Calculated properties

When Ta2CoAu (P4mm, tetragonal) is calculated with r²SCAN, the ħω_p is 2.97 eV, the RMS Fermi velocity is 3.81 ×10⁵ m/s, the resistivity–mean free path product (ρλ) is 22.0 ×10⁻¹⁶ Ω m², the smallest intraband plasma frequency is 1.71 eV, the maximum plasma frequency is 3.43 eV and the ρλ product along the best axis is 16.8 ×10⁻¹⁶ Ω m².
When Ti5Ga4 (P63/mcm) is calculated with r²SCAN, the Im ε_inter at ħω = 3 eV is 13 and the Im ε_inter at ħω = 5 eV is 9.1.
When Co3Nb(PO4)4 (Pm) is calculated with r²SCAN+U, the second-order elastic constant C46 is -5.6 GPa.
When Pa2O2SeS2 (R-3m, rhombohedral) is calculated with r²SCAN+rVV10, the ⟨V_Bader⟩(Pa) is 16.9 Å3, the ⟨V_Bader⟩(O) is 10.4 Å3, the ⟨V_Bader⟩(Se) is 26.1 Å3 and the ⟨V_Bader⟩(S) is 27.7 Å3.